Computed values

Hf₂Zr₂S₃O₃ [Cm, monoclinic]; r2SCAN; average distance from S to its 4 nearest neighbors: 2.542 Å; average distance from O to its 4 nearest neighbors: 2.233 Å
ScNiAl [P31m], Ga substituting for Al, 1 in 9; HSE06; substitution energy E_sub: -0.1 eV
Sc₂PdPt₃Zn₃ [Cm, monoclinic]; r2SCAN; reflectance (589 nm): 57.55 %; refractive index n (λ = 589 nm): 2.732; 589 nm extinction coefficient: 3.438; refractive index n (λ = 193 nm): 1.532; 193 nm extinction coefficient: 2.144
Cd₂Zn₂STe₃ [Cm, monoclinic]; r2SCAN; volume per atom: 29 Å3/atom
YMn₂B₂ [I4/mmm, tetragonal], C substituting for B (CB), 1 in 10; LDA; N(E) within ~0.4 eV of E_F: 0.688 states/eV per atom; spin polarisation near the Fermi level: 3.12 %; M_tot per cell: 16.02 μB; largest single-site spin moment (m_max): 1.847 μB
Ir₂Si [Pnma, orthorhombic], Ru substituting for Ir (RuIr) (site 1 of 2), 1 in 16; r2SCAN; substitution energy E_sub: -0.1 eV
Cs2H4AsPO8 [C2]; SevenNet-l3i5 (machine-learned potential); ΔE_f: -1.6 eV atom⁻¹
Sn₂Ge₃Te₅ [Cm, monoclinic], (010) surface plane, 6.4 Å film; HISS; CBM depth below vacuum: 4.2 eV
Ca₂HfPbO₆ [P2₁/c, monoclinic], (010) surface plane, 8.7 Å film; HISS; ionisation energy: 7.7 eV
La₄N₂Se₃ [C2/c, monoclinic], S substituting for N (SN), 1 in 8; r2SCAN+D3(BJ); computed widest DOS gap near the Fermi level E_F: 1.954 eV; computed energy separation between the highest filled and lowest empty states: 0.000 eV
Mg₄PtCu [I422, tetragonal]; r2SCAN; N(E) within ~0.2 eV of E_F: 0.411 states/eV per atom
CaY2Ru [P4/mmm]; r2SCAN; ΔE_f: -0.2 eV atom⁻¹
Ga₂PSb [Cm, monoclinic], (010) surface plane, 4.1 Å film; PBEsol; CBM depth below vacuum: 3.8 eV
Mg₁₂Zn₂In₃Ga [P-6, hexagonal]; vdW-DF-C09; N(E) within ~0.4 eV of E_F: 0.382 states/eV per atom
MoWSe6 [Amm2]; rSCAN (remark: doubtful: it includes the strain energy of another functional's geometry); ΔE_f: -0.1 eV atom⁻¹
Sb₃As [R-3m, rhombohedral]; PBEsol; volume per atom: 28 Å3/atom